DFT results

| crystal | space group | functional | compression modulus [GPa] |
|---|---|---|---|
| SnGaCaSr | Amm2, #38 | r2SCAN | 38 |